crystal & case & method & remark & result \\
\hline
bare Cu(111) & reaction C4H9S* + NH3 → BuSH + NH2* at a full inhibitor layer of butanethiol (bound by BuSH → C4H9S* + ½ H2; 6.1 per nm²), 1.48 nm² cell, gas at 10 Pa & transition-state theory on r²SCAN+rVV10 & this method missed its lab check on layers' densities and losses; a higher saddle may lie on the way & log k$_{b}$ (base 10, backward reaction, s⁻¹) at 250 °C 12.8; log10 of the probability of reaction per gas-surface collision at 250 °C -21.2 \\
amorphous SiO$_{2}$ with 4.1 OH/nm² & reaction [C4H9O3P]H* + MoCl5 → [C4H9O3P]MoCl4* + HCl at a full inhibitor layer of butylphosphonic acid (bound by BuPO3H2 + OH* → PC4H10O3* + H2O; 3.4 per nm²), 1.45 nm² slab cell, gas phase at 10 Pa & transition-state theory on HSE06-D3(BJ)//r²SCAN+rVV10 & not checked against measurements; a chelated product may be lower; an unconfirmed saddle; one patch of a glass that a learned potential made; the slab has a lower form; with estimated vibrations & log k$_{b}$ (base 10, backward reaction, s⁻¹) at 400 °C 7.1 \\
bare cubic TaN(100), distorted & reaction Ru(dmpd)2 → C14H21Ru* + H* (by C-H scission, on the surface's metal atoms; Ru(dmpd)2 = bis(2,4-dimethylpentadienyl)ruthenium), 1.54 nm² cell, gas at 10 Pa & transition-state theory on optB88-vdW//r²SCAN+rVV10 & r2SCAN+rVV10 missed its lab check on sticking probabilities; its electronic state is in doubt; other bonds change too; the ideal slab's distortion is peculiar to this cell & log k$_{b}$ (base 10, backward reaction, s⁻¹) at 250 °C 4.4; log10 of the probability of reaction per gas-surface collision at 250 °C 0.0 \\
clean Mo(110) & reaction MoO2Cl2 → MoO2Cl* + Cl* at a full inhibitor layer of butylphosphonic acid (bound by BuPO3H2 → PC4H10O3* + ½ H2; 5.9 per nm²), less one molecule per cell,, 1.54 nm² slab cell, gas phase at 10 Pa & transition-state theory on rev-vdW-DF2//r²SCAN+rVV10 & not checked against measurements; from a constrained structure, not a true saddle; its electronic state is in doubt; other bonds change too; the reference layer relaxed to a lower form; the top may be a constrained point on the way into the layer; with estimated vibrations & log k$_{b}$ (base 10, backward reaction, s⁻¹) at 400 °C 0.7 \\
clean (100)-oriented TiN surface & reaction [C2H5O]* + Hf(NMe2)4 → NMe2* + [C2H5O]Hf(NMe2)3 (Hf(NMe2)4 = tetrakis(dimethylamido)hafnium) at a full inhibitor layer of ethanol (bound by EtOH → C2H5O* + ½ H2; 6.7 per nm²), less one molecule per cell,, 1.78 nm² slab cell, gas phase at 10 Pa & transition-state theory on rev-vdW-DF2//r²SCAN+rVV10 & not checked against measurements; other bonds change too; with estimated vibrations & log k$_{b}$ (base 10, backward reaction, s⁻¹) at 250 °C -8.8 \\
disordered RuO2 layer on Ru(0001), with 3.8 OH per nm² (a model of ruthenium's native oxide) & reaction O-H* + Ru(tmm)(CO)3 → O-Ru(CO)3(tmm·H)* (Ru(tmm)(CO)3 = tricarbonyl(trimethylenemethane)ruthenium), 1.57 nm² cell, gas at 10 Pa & transition-state theory on rev-vdW-DF2//r²SCAN+rVV10 & this method missed its lab check on sticking probabilities; a lower path may exist; its electronic state is in doubt; one patch of a glass that a learned potential made & log k$_{b}$ (base 10, backward reaction, s⁻¹) at 250 °C 2.4 \\
amorphous HfO$_{2}$ with 6.7 OH/nm² & reaction O-H* + MoCl5 → O-MoCl4* + HCl at a full inhibitor layer of aniline (bound by aniline + OH* → C6H6N* + H2O; 4.2 per nm²), less one molecule per cell,, 1.19 nm² slab cell, gas phase at 10 Pa & transition-state theory on optB88-vdW//r²SCAN+rVV10 & not checked against measurements; its electronic state is in doubt; one patch of a glass that a learned potential made; other bonds change too; with estimated vibrations & log k$_{b}$ (base 10, backward reaction, s⁻¹) at 400 °C 9.6 \\
clean Ru(0001) & reaction Ru(tmm)(CO)3 → C7H5O3Ru* + H* (by C-H scission; Ru(tmm)(CO)3 = tricarbonyl(trimethylenemethane)ruthenium) at a full inhibitor layer of methanethiol (bound by MeSH → CH3S* + ½ H2; 6.3 per nm²), less one molecule per cell,, 1.57 nm² slab cell, gas phase at 10 Pa & transition-state theory on r²SCAN+rVV10 & not checked against measurements; an unconfirmed saddle; other bonds change too; the inhibitors move aside, over an unknown barrier; with estimated vibrations & log k$_{b}$ (base 10, backward reaction, s⁻¹) at 250 °C 5.3 \\
bare W(110) & reaction EtI → C2H4* + I* + H* (in which further bonds part too; EtI = iodoethane), 1.13 nm² cell, gas at 10 Pa & transition-state theory on r²SCAN+rVV10 & this method missed its lab check on sticking probabilities; a structure isn't fully relaxed; other bonds change too & log k$_{b}$ (base 10, backward reaction, s⁻¹) at 250 °C -17.8 \\
amorphous Ta$_{2}$O$_{5}$ with 4.7 OH/nm² & reaction O-H* + MoCl5 → O-MoCl4* + HCl, 1.27 nm² slab cell, gas phase at 10 Pa & transition-state theory on optB88-vdW//r²SCAN+rVV10 & r2SCAN+rVV10 missed its lab check on sticking probabilities; a higher saddle may lie on the way; one patch of a glass that a learned potential made; other bonds change too; the slab has a lower form; with estimated vibrations & log k$_{b}$ (base 10, backward reaction, s⁻¹) at 250 °C 11.8; log10 of the probability of reaction per gas-surface collision at 250 °C 0.0 \\
amorphous Al$_{2}$O$_{3}$ with 7.2 OH/nm² & reaction O-H* + WF6 → O-WF5* + HF, 1.11 nm² slab cell, gas phase at 10 Pa & transition-state theory on optB88-vdW//r²SCAN+rVV10 & r2SCAN+rVV10 missed its lab check on sticking probabilities; a higher saddle may lie on the way; one patch of a glass that a learned potential made; other bonds change too; the slab has a lower form & log k$_{b}$ (base 10, backward reaction, s⁻¹) at 250 °C 7.7; log10 of the probability of reaction per gas-surface collision at 250 °C -0.1 \\
hydroxylated m-ZrO$_{2}$(-111) with 4.5 bridging OH/nm² & reaction O-H* + SiMe3(NMe2) → O-SiMe3* + HNMe2 (SiMe3(NMe2) = (dimethylamino)trimethylsilane), 1.33 nm² slab cell, gas phase at 10 Pa & transition-state theory on r²SCAN+rVV10 & this method missed its lab check on sticking probabilities & log k$_{b}$ (base 10, backward reaction, s⁻¹) at 250 °C -1.2; log10 of the probability of reaction per gas-surface collision at 250 °C -5.4 \\
amorphous WO$_{3}$ with 4.1 OH/nm² (model of the native oxide on W) & reaction O-H* + HfCl4 → O-HfCl3* + HCl at a full inhibitor layer of acetic acid (bound by AcOH + OH* → C2H3O2* + H2O; 3.4 per nm²), less one molecule per cell,, 1.46 nm² slab cell, gas phase at 10 Pa & transition-state theory on HSE06-D3(BJ)//r²SCAN+rVV10 & not checked against measurements; one patch of a glass that a learned potential made; with estimated vibrations & log k$_{b}$ (base 10, backward reaction, s⁻¹) at 250 °C 12.3; log10 of the probability of reaction per gas-surface collision at 250 °C -0.3 \\
amorphous Si3N4 with 4.3 NH2 and 4.3 NH per nm² & reaction N-H* + PCl3 → N-PCl2* + HCl, 1.16 nm² cell, gas at 10 Pa & transition-state theory on r²SCAN+rVV10 & this method missed its lab check on sticking probabilities; its edge-sharing tetrahedra may be unusually reactive; one patch of a glass that a learned potential made; the adsorbed by-product has given its proton to another atom; the slab has a lower form & log k$_{b}$ (base 10, backward reaction, s⁻¹) at 250 °C -1.7 \\